Simulation summary

compound & space group & case & functional & surface formation energy [J/m^2] \\
\hline
AlIn3N2As2 & No. 8 & (010) surface, t_film = 9.1 Å & PET-MAD-S 1.6 (machine-learned potential) & 0.36 \\
intermetallic RhCoAl2 & No. 225 & (110) surface, t_film = 8.2 Å & DFT-PBEsol & 2.22 \\